Computed values

We ran r2SCAN meta-GGA on CaB$_2$C$_2$ (P4/mbm, No. 127) and found that its mean atomic volume is 10.7 Å^3/atom.